Computed values

formula & case & theory & remark & C_Q(²H) [MHz] & asymmetry parameter η of the electric field gradient tensor \\
\hline
non-crystalline InGaZnO$_{4}$ formed by cooling at 270 kelvin per picosecond & H atom (neighbours Ga at 1.70 Å (which has 3 O), Zn at 1.76 Å (3 O); nearest O at 2.59 and 2.73 Å) at an O vacancy holding one H (charge -1; as H on metal; the missing O was bonded to 1 In, 1 Ga and 2 Zn; nearest metals Ga at 1.9 Å, Zn at 2.1 Å, In at 2.3 Å, Ga at 2.4 Å and Zn at 2.5 Å) & r2SCAN meta-GGA & such values missed their lab check, which had only other elements; a learned potential made the glass; metals trap two of the electrons, and in HSE06 such forms are almost never as stable as charge +1 & 0.067 & 0.18 \\